Simulation summary

CuHg2GaTe2S2 [C2, No. 5]
functional: LAK
remark: doubtful: it includes the strain energy of another functional's geometry
CuHg2GaTe4–CuHg2GaS4 mixing energy (I-42m endmembers as reference): 21.48 meV atom⁻¹